First-principles data

We ran GW (G0W0 from r²SCAN) on monoclinic B4N3P in Cm and found that its calculated direct gap Eg,dir is 2.201 eV.